Computed values

When praseodymium terbium telluride (PrTbTe₂) (space group R3̄m) is calculated with r²SCAN+rVV10, for the best-conducting or the mean polarisation (remark: above a zero of ε1 at 2.23 eV that is too damped to count), the energy of the lowest plasmon for the best-conducting or the mean polarisation is 10.63 eV. We ran r²SCAN, for the best-conducting or the mean polarisation on Al8Si (space group I4/mmm) and found that its energy of the lowest plasmon for the best-conducting or the mean polarisation is 16.56 eV. When lanthanum yttrium nickel telluride (LaY₃NiTe₄) (space group R3m) is calculated with r²SCAN, for the best-conducting or the mean polarisation (remark: above a zero of ε1 at 1.73 eV that is too damped to count), the energy of the lowest plasmon for the best-conducting or the mean polarisation is 16.02 eV. When magnesium zirconium nitride (Mg₃Zr₁₂N₁₆) (space group R3̄m) is calculated with r²SCAN, for the best-conducting or the mean polarisation, the energy of the lowest plasmon for the best-conducting or the mean polarisation is 1.92 eV. We ran r²SCAN, for the best-conducting or the mean polarisation on Cu₂In₉O₂N₆ (space group I4̄m2) (remark: above a zero of ε1 at 1.21 eV that is too damped to count) and found that its energy of the lowest plasmon for the best-conducting or the mean polarisation is 14.57 eV. When intermetallic CaMgAu₄ (space group F4̄3m) is calculated with r²SCAN, for the best-conducting or the mean polarisation (remark: above a zero of ε1 at 5.20 eV that is too damped to count), the energy of the lowest plasmon for the best-conducting or the mean polarisation is 9.06 eV. When neodymium thorium boride (Nd₇ThB₄₈) (space group P4/mmm) is calculated with r²SCAN, for the best-conducting or the mean polarisation, the energy of the lowest plasmon for the best-conducting or the mean polarisation is 1.95 eV. We ran r²SCAN, for the best-conducting or the mean polarisation on AuCdIn (space group R-3m) and found that its energy of the lowest plasmon for the best-conducting or the mean polarisation is 8.19 eV.